DFT results

intermetallic CoNiAgIr in Pmm2, #25, +1% uniaxial strain along [010], other dimensions held | r2SCAN meta-GGA | mean distance to the closest neighbouring atom: 2.553 Å | minimum first-shell coordination distance d_min of Ni: 2.467 Å | longest Ni bond length in the first coordination shell: 3.051 Å
Ni2Ge in P63/mmc, +1% biaxial strain in the (11-20) plane, other dimensions held | r2SCAN meta-GGA | mean distance to the closest neighbouring atom: 2.385 Å | minimum first-shell coordination distance d_min of Ge: 2.307 Å | longest Ge bond length in the first coordination shell: 2.658 Å
intermetallic RhCo₅ in P4/mmm, #123, on the lattice of RhCu5 | r2SCAN meta-GGA | mean distance to the closest neighbouring atom: 2.521 Å | mean Co-site bond distance (CN = 12): 2.554 Å
Hf₂TiSe₄Te₂ in P3m1, #156, +6.75% shear strain between [11-20] and [0001] | r2SCAN+D3(BJ) | mean distance to the closest neighbouring atom: 2.668 Å | minimum first-shell coordination distance d_min of Hf: 2.639 Å | longest Hf bond length in the first coordination shell: 2.872 Å
cesium potassium indium oxide (CsKIn₂O₂) in Cm, #8, +2.4% shear strain between [001] and [010] | HSE06 hybrid DFT | mean distance to the closest neighbouring atom: 2.426 Å | minimum first-shell coordination distance d_min of In: 2.184 Å | longest In bond length in the first coordination shell: 2.314 Å
cobalt aluminum germanide (Co₄Al₃Ge) in P4/mmm, #123, -3% biaxial strain in the (001) plane, other dimensions held | DFT (PBEsol) | mean distance to the closest neighbouring atom: 2.390 Å | minimum first-shell coordination distance d_min of Co: 2.383 Å | longest Co bond length in the first coordination shell: 2.873 Å
magnesium nickel sulfide (MgNi₃S₄) in P-43m, #215, +3% shear strain between [001] and [110] | r2SCAN meta-GGA | mean distance to the closest neighbouring atom: 2.264 Å | minimum first-shell coordination distance d_min of Mg: 2.324 Å | longest Mg bond length in the first coordination shell: 2.584 Å
Ga₂S₂Te in I4₁md, #109, +3% uniaxial strain along [100], other dimensions held | r2SCAN meta-GGA | mean distance to the closest neighbouring atom: 2.358 Å | minimum first-shell coordination distance d_min of Te: 2.563 Å | longest Te bond length in the first coordination shell: 2.585 Å
tungsten aluminum oxide (WAlO₄) in Cmmm, #65, +3.6% biaxial strain in the (010) plane, other dimensions held | r2SCAN meta-GGA | mean distance to the closest neighbouring atom: 1.931 Å | minimum first-shell coordination distance d_min of Al: 1.913 Å | longest Al bond length in the first coordination shell: 1.980 Å
V₆CN₂ in P312, #149, on the lattice of Ta6CN2 | r2SCAN meta-GGA | mean distance to the closest neighbouring atom: 2.126 Å | mean V-site bond distance (CN = 3): 2.147 Å
In₄BP₅ in I-4m2, #119, on the lattice of Ga4BP5 | r2SCAN meta-GGA | mean distance to the closest neighbouring atom: 2.260 Å | mean In-site bond distance (CN = 4): 2.361 Å
ZrV4Hf in F-43m, on the lattice of ZrV4W | r2SCAN meta-GGA | mean distance to the closest neighbouring atom: 2.669 Å | mean Hf-site bond distance (CN = 16): 2.993 Å
intermetallic ZnGa₃ in P-6m2, #187, on the lattice of ZnAl3 | r2SCAN meta-GGA | mean distance to the closest neighbouring atom: 2.753 Å | mean Ga-site bond distance (CN = 12): 2.824 Å
CsCl-type RhIn, -3% biaxial strain in the (001) plane, other dimensions held | r2SCAN meta-GGA | mean distance to the closest neighbouring atom: 2.720 Å | minimum first-shell coordination distance d_min of Rh: 2.720 Å | longest Rh bond length in the first coordination shell: 2.720 Å
Mg2Rh3In in Cmmm, -2.25% uniaxial strain along [100], other dimensions held | r2SCAN meta-GGA | mean distance to the closest neighbouring atom: 2.671 Å | minimum first-shell coordination distance d_min of Rh: 2.671 Å | longest Rh bond length in the first coordination shell: 2.728 Å
molybdenum carbide (Mo₂C) in Pnnm, #58, on the lattice of Nb2C | r2SCAN meta-GGA | mean distance to the closest neighbouring atom: 2.150 Å | mean Mo-site bond distance (CN = 3): 2.188 Å
GeSe₂ in I-42d, #122, on the lattice of GeS2 | DFT (PBEsol) | mean distance to the closest neighbouring atom: 2.352 Å | mean Se-site bond distance (CN = 2): 2.352 Å
Cu2CdGeTe4 in I-42m, on the lattice of Cu2CdSnTe4 | r2SCAN meta-GGA | mean distance to the closest neighbouring atom: 2.662 Å | mean Ge-site bond distance (CN = 4): 2.684 Å
hexagonal La₂O₃, +2.4% shear strain between [0001] and [11-20] | r2SCAN meta-GGA | mean distance to the closest neighbouring atom: 2.427 Å | minimum first-shell coordination distance d_min of La: 2.363 Å | longest La bond length in the first coordination shell: 2.763 Å
SnCd₃SeTe₃ in R3m, #160, on the lattice of SnGe3SeTe3 | DFT (PBEsol) | mean distance to the closest neighbouring atom: 2.935 Å | average distance from the Cd site to its first coordination shell: 2.926 Å
intermetallic NbWAl in I4mm, #107, on the lattice of VWAl | r2SCAN meta-GGA | mean distance to the closest neighbouring atom: 2.661 Å | mean Nb-site bond distance (CN = 14): 2.861 Å
sodium magnesium phosphide (NaMgP) in F-43m, #216, on the lattice of NaMgAs | r2SCAN meta-GGA | mean distance to the closest neighbouring atom: 2.808 Å | mean P-site bond distance (CN = 8): 2.808 Å
scandium tin carbide (Sc₆Sn₂C) in Fm-3m, #225, on the lattice of Sc6Sn2O | r2SCAN meta-GGA | mean distance to the closest neighbouring atom: 2.424 Å | mean C-site bond distance (CN = 6): 2.211 Å
GaPSSe₃ in P1, #1, on the lattice of GaAsSSe3 | DFT (PBEsol) | mean distance to the closest neighbouring atom: 2.191 Å | mean P-site bond distance (CN = 4): 2.190 Å
Ga₄AlN₂As₃ in R3m, #160, +1% biaxial strain in the (0001) plane, other dimensions held | r2SCAN meta-GGA | mean distance to the closest neighbouring atom: 2.156 Å | minimum first-shell coordination distance d_min of Al: 1.874 Å | longest Al bond length in the first coordination shell: 1.874 Å
intermetallic MgScPt in I4mm, #107, on the lattice of MgScNi | r2SCAN meta-GGA | mean distance to the closest neighbouring atom: 2.718 Å | mean Pt-site bond distance (CN = 8): 2.719 Å
intermetallic TiPt₂ in I4/mmm, #139, on the lattice of HfPt2 | r2SCAN meta-GGA | mean distance to the closest neighbouring atom: 2.742 Å | mean Ti-site bond distance (CN = 10): 2.828 Å
ordered Ga₀.₈Al₀.₂Sb in Imm2, #44, +4.5% shear strain between [001] and [010] | r2SCAN meta-GGA | mean distance to the closest neighbouring atom: 2.635 Å | minimum first-shell coordination distance d_min of Sb: 2.630 Å | longest Sb bond length in the first coordination shell: 2.700 Å
ordered LuCl₁.₅I₁.₅ in P-6, #174, on the lattice of La2Cl3I3 | DFT (PBEsol) | mean distance to the closest neighbouring atom: 3.014 Å | mean Lu-site bond distance (CN = 9): 3.074 Å
ordered Ga₀.₅Al₀.₅N in Pmmn, #59, +3% shear strain between [010] and [001] | r2SCAN meta-GGA | mean distance to the closest neighbouring atom: 2.036 Å | minimum first-shell coordination distance d_min of Ga: 2.062 Å | longest Ga bond length in the first coordination shell: 2.118 Å
gold manganese oxide (AuMnO₂) in C2/m, #12, on the lattice of AgMnO2 | r2SCAN meta-GGA | mean distance to the closest neighbouring atom: 1.971 Å | mean Au-site bond distance (CN = 2): 2.078 Å
intermetallic Zr₂AgAl in I4/mmm, #139, on the lattice of Zr2ZnAl | r2SCAN meta-GGA | mean distance to the closest neighbouring atom: 2.950 Å | mean Ag-site bond distance (CN = 12): 2.988 Å